DFT results

gaseous TiCl4(NCMe), name: (acetonitrile)tetrachlorotitanium by ωB97M-V//ωB97X-D3(BJ) → Ti 3d contribution to the orbital occupied by the extra electron in the fragmented anion 72 %, Cl 3p contribution to the orbital occupied by the extra electron in the fragmented anion 19 %, fraction of the fragmented anion's excess-electron orbital lying outside the occupied free-atom shells 8 %, r_rms of the excess-electron orbital (fragmented anion) 1.3 Å